{"formula": "amorphous form of InGaZnO4", "case": "O atom (neighbours Ga at 1.97 Å (which has 5 O), In at 2.06 Å (5 O), Ga at 2.17 Å (5 O), In at 2.22 Å (6 O)), quenched sample no. 8, free of defects, convolved with a 1 eV broadening function, energies calibrated on the observed peak of ZnO", "xc": "r²SCAN with half a core hole", "remark": "such values missed their lab check; a learned potential made the glass", "E_onset (O K-edge, σ = 0.25 Mb) [eV]": 531.99, "absorption-weighted mean photon energy ⟨E⟩ at the O K edge from 528 to 548 eV [eV]": 538.93, "1st peak energy in O K-XANES (of 2 peaks) [eV]": 534.5, "photon energy of O K-edge absorption peak 2 of 2 [eV]": 542.3}